Computed values

SnGeO4 (space group I41md), -1.5% biaxial strain in the (001) plane / DFT-PBEsol (remark: doubtful) / ε∞ (isotropic average): 4.572 / static refractive index n(0) averaged over directions: 2.138
K₄HgP₂ (space group R3̄m, No. 166) / DFT-PBE (remark: doubtful) / ε∞ (isotropic average): 4.907 / static refractive index n(0) averaged over directions: 2.215
wurtzite gallium phosphide / DFT-PBE (remark: doubtful) / ε∞ (isotropic average): 10.35 [lab value: GaP (F-43m): electronic permittivity = 9.1 (optical dielectric constant)]
LiNaClBr (space group R3m, No. 160), -3% biaxial strain in the (0001) plane / DFT (r2SCAN) / ε∞ (isotropic average): 2.795
zinc-blende CdS (space group F-43m) / DFT-PBE (remark: doubtful) / ε∞ (isotropic average): 6.373 / static refractive index n(0) averaged over directions: 2.525 [lab value: electronic permittivity = 5.27 (zincblende), refractive index = 2.5 (hawleyite, at 589 nm)]
InAlO₃ (space group I4/mcm, No. 140) / DFT-PBEsol (remark: doubtful) / ε∞ (isotropic average): 5.274
rock-salt gallium nitride / DFT-PBE / ε∞ (isotropic average): 8.668 [lab value: GaN (P63mc): electronic permittivity = 5.3]
zinc metastannate (ZnSnO₃) (space group R3c, No. 161) / DFT (LDA) (remark: doubtful) / ε∞ (isotropic average): 5.239 / static refractive index n(0) averaged over directions: 2.289
CsAuBr₃ (space group I4/mmm, No. 139), on the lattice of CsAuI3 / DFT-PBE (remark: doubtful) / ε∞ (isotropic average): 4.147 / static refractive index n(0) averaged over directions: 2.036
Ge3SnO8 (space group P2/m) / DFT-PBEsol (remark: doubtful) / ε∞ (isotropic average): 4.550 / static refractive index n(0) averaged over directions: 2.133
TlGaF₄ (space group I4̄m2, No. 119) / DFT-PBE / ε∞ (isotropic average): 2.448 / static refractive index n(0) averaged over directions: 1.565 / Δn (ne − no): 0.022 / lowest zone-centre optic mode frequency (negative when imaginary): -59.56 cm-1
orthorhombic perovskite sodium magnesium fluoride, +2.25% biaxial strain in the (001) plane / r²SCAN+D4 / ε∞ (isotropic average): 1.895 / static refractive index n(0) averaged over directions: 1.377 [lab value: unstrained NaMgF3 (neighborite, Pnma): refractive index = 1.364 (at 589 nm, mean index)]
TiPBr (space group P3m1) / PBE+D3(BJ) (remark: doubtful) / ε∞ (isotropic average): 15.69 / static refractive index n(0) averaged over directions: 3.961
zinc selenide (ZnSe) (space group F4̄3m, No. 216), on the lattice of ZnS / DFT-PBEsol / ε∞ (isotropic average): 7.220 [lab value: unstrained ZnSe (phase not stated): electronic permittivity = 5.9 (optical dielectric constant)]
ordered AlP₀.₅As₀.₅ (space group P4̄m2, No. 115), +1% uniaxial strain along [110] / DFT-PBEsol (remark: doubtful) / ε∞ (isotropic average): 8.930
AlP (space group F-43m), on the lattice of AlAs / DFT-PBE / ε∞ (isotropic average): 8.558 / static refractive index n(0) averaged over directions: 2.925 / Δn (ne − no): 0.000 [lab value: unstrained AlP (F-43m): electronic permittivity = 7.56; unstrained AlP (zincblende, F-43m): refractive index = 3 (at 500 nm)]